With HSE06 on r²SCAN geometries, we obtain for an O atom (neighbours Ga at 1.85 Å (which has 4 O), Ga at 2.12 Å (4 O), In at 2.17 Å (6 O), In at 2.30 Å (6 O); 2.81 Å from the defect) at an O vacancy holding one H (charge -1; as H on metal; the missing O was bonded to 2 Ga and 1 Zn; nearest metals Zn at 1.5 Å, Ga at 1.7 Å, Ga at 2.1 Å, In at 3.3 Å and In at 3.8 Å) in low-density non-crystalline InGaZnO₄ (mass density 5.24 g/cm³) (remark: such values missed their lab check; a learned potential made the glass; metals trap two of the electrons, and in HSE06 such forms are almost never as stable as charge +1) a nuclear quadrupole coupling constant C_Q of ¹⁷O of -2.11 MHz and an asymmetry parameter of the nuclear quadrupole interaction of 0.49.

With HSE06 on r²SCAN geometries, we obtain for an O atom (bonded to 3 In; 2.95 Å from the defect) at an O vacancy holding one H (charge +1; as H on metal; the missing O was bonded to 4 In; nearest metals In at 1.8 Å, In at 2.6 Å, In at 2.6 Å, In at 3.6 Å and In at 3.6 Å) in amorphous In2O3 (remark: such values missed their lab check; a learned potential made the glass; includes a lasting rearrangement of the glass) a nuclear quadrupole coupling constant C_Q of ¹⁷O of 5.62 MHz.

Calculations on an O atom (bonded to 1 In and 3 Zn; 3.10 Å from the defect) at an O vacancy (charge 0; the missing O was bonded to 1 In and 3 Zn; nearest metals In at 1.7 Å, Zn at 1.8 Å, Zn at 1.9 Å, Zn at 2.3 Å and Zn at 3.4 Å) in amorphous In-Zn oxide (In:Zn = 1:3) with HSE06 on r²SCAN geometries (remark: such values missed their lab check; a learned potential made the glass) yield a nuclear quadrupole coupling constant C_Q of ¹⁷O of 4.18 MHz.

With r2SCAN, we obtain for an O atom (bonded to 2 In and 1 Ga; 2.76 Å from the defect) at an O vacancy holding one H (charge -1; as H on metal; the missing O was bonded to 3 In and 1 Ga; nearest metals In at 1.8 Å, In at 2.4 Å, Ga at 2.6 Å, In at 3.5 Å and In at 3.6 Å) in amorphous In-Ga-Zn-O (In:Ga:Zn = 2:1:1) (remark: such values missed their lab check; a learned potential made the glass; it may ionize in a larger cell; metals trap two of the electrons, and in HSE06 such forms are almost never as stable as charge +1; includes a lasting rearrangement of the glass) a nuclear quadrupole coupling constant C_Q of ¹⁷O of 4.47 MHz and an asymmetry parameter of the nuclear quadrupole interaction of 0.65.

Calculations on an O atom (bonded to 2 In and 2 Zn; 3.77 Å from the defect) at interstitial H (charge -1; as a hydroxyl; nearest metals In at 2.3 Å, Zn at 2.3 Å, In at 2.4 Å, In at 2.5 Å and In at 2.9 Å) in a-In-Zn-O (cation ratio In:Zn = 2:1) with HSE06 on r²SCAN geometries (remark: such values missed their lab check; a learned potential made the glass; it may ionize in a larger cell; metals trap two of the electrons, and in HSE06 such forms are almost never as stable as charge +1; includes a lasting rearrangement of the glass) yield a nuclear quadrupole coupling constant C_Q of ¹⁷O of -2.74 MHz.

Calculations on an O atom (bonded to 4 In; 3.08 Å from the defect) at interstitial H (charge -1; as H on metal; nearest metals In at 2.0 Å, In at 2.0 Å, Zn at 2.8 Å, In at 2.9 Å and In at 3.8 Å) in a-In-Zn-O (cation ratio In:Zn = 1:1) with r2SCAN (remark: such values missed their lab check; a learned potential made the glass; usually not the lowest form at this charge) yield a nuclear quadrupole coupling constant C_Q of ¹⁷O of 1.14 MHz and an asymmetry parameter of the nuclear quadrupole interaction of 0.61.

With LAK on r²SCAN geometries, we obtain for an O atom (bonded to 1 In and 3 Zn at 1.91 to 2.25 Å) in amorphous In-Ga-Zn oxide (In:Ga:Zn = 1:1:2) (defect-free, quenched sample 6) (remark: such values missed their lab check; a learned potential made the glass) a nuclear quadrupole coupling constant C_Q of ¹⁷O of 2.72 MHz.

With HSE06 on r²SCAN geometries, we obtain for an O atom (bonded to 3 In and 1 Ga; 2.86 Å from the defect) at interstitial H (charge -1; as H on metal; nearest metals In at 1.8 Å, In at 2.2 Å, Ga at 2.6 Å, In at 2.8 Å and In at 3.4 Å) in amorphous In-Ga-Zn-O (In:Ga:Zn = 3:1:1) (remark: such values missed their lab check; a learned potential made the glass; usually not the lowest form at this charge; includes a lasting rearrangement of the glass) a nuclear quadrupole coupling constant C_Q of ¹⁷O of -3.07 MHz.

With LAK on r²SCAN geometries, we obtain for an O atom (bonded to 2 In and 1 Ga at 1.87 to 2.05 Å) in a-In-Ga-O (cation ratio In:Ga = 1:2) (non-defective cell, melt-quench realization 1) (remark: such values missed their lab check; a learned potential made the glass) a nuclear quadrupole coupling constant C_Q of ¹⁷O of 4.84 MHz.

With r2SCAN, we obtain for an O atom (bonded to 3 In and 1 Zn; to 2 In and 1 Zn without the defect; 3.32 Å from the defect) at an O vacancy (charge 0; the missing O was bonded to 4 In; nearest metals In at 1.7 Å, In at 1.9 Å, In at 2.1 Å, In at 2.6 Å and Zn at 3.2 Å) in amorphous In-Ga-Zn oxide (In:Ga:Zn = 5:1:3) (remark: such values missed their lab check; a learned potential made the glass; it may ionize in a larger cell) a nuclear quadrupole coupling constant C_Q of ¹⁷O of -2.70 MHz and an asymmetry parameter of the nuclear quadrupole interaction of 0.61.

With LAK on r²SCAN geometries, we obtain for an O atom (bonded to 1 In and 4 Zn at 2.04 to 2.45 Å) in amorphous In-Ga-Zn-O (In:Ga:Zn = 3:1:2) (non-defective cell, melt-quench realization 4) (remark: such values missed their lab check; a learned potential made the glass) a nuclear quadrupole coupling constant C_Q of ¹⁷O of -1.55 MHz.

Calculations on an O atom (bonded to 3 Ga; 2.87 Å from the defect) at an O vacancy holding one H (charge +1; as H on metal; the missing O was bonded to 2 In and 1 Ga; nearest metals Ga at 1.7 Å, In at 2.1 Å, In at 2.8 Å, Ga at 3.1 Å and Ga at 3.2 Å) in a-In-Ga-O (cation ratio In:Ga = 1:1) with r2SCAN (remark: such values missed their lab check; a learned potential made the glass) yield a nuclear quadrupole coupling constant C_Q of ¹⁷O of 5.36 MHz and an asymmetry parameter of the nuclear quadrupole interaction of 0.51.